formula  symmetry  system  method  remark  enthalpy relative to the P42/mmc structure [meV/atom]
cubic F1 Ti1  Fm-3m  pressurized to 10 GPa  r2SCAN meta-GGA  doubtful: it includes the strain energy of another functional's geometry  491.9